First-principles data

- Au₂BaMgO₈V₂ [P-3], on the lattice of BaMgAg2V2O8: HSE calculated bandgap 2.89 eV
- LiHgBr3 [C2/m], +1% biaxial strain in the (001) plane, other dimensions held: r2SCAN+D3(BJ) calculated bandgap 2.30 eV
- 4H-CSi: DFT-LDA calculated bandgap 2.18 eV [measured: band gap = 3.2 eV (4H, 300 K)]
- In₂LiRh [Fm-3m]: LDA (VWN) calculated bandgap 0.00 eV
- GaGeRu₄Zn₂ [P4/mmm]: HSE calculated bandgap 0.00 eV
- AuBa₂ [Cmce]: r²SCAN calculated bandgap 0.00 eV
- CuRbSe [I4/mmm]: r2SCAN+D3(BJ)-ATM calculated bandgap 1.45 eV
- MgS₃Y₂ [P-3m1]: TM calculated bandgap 0.00 eV
- GaIn₂P₃ [P3m1]: HSE calculated bandgap 1.39 eV
- Ag₂Br₂Cl₄InLi [P1]: PBEsol+D3(BJ) calculated bandgap 1.51 eV
- Mo3HfCN3 [P4mm], on the lattice of Ti3HfCN3: HISS calculated bandgap 0.00 eV
- Zn2AgGa [P4/mmm]: GGA-PBEsol calculated bandgap 0.00 eV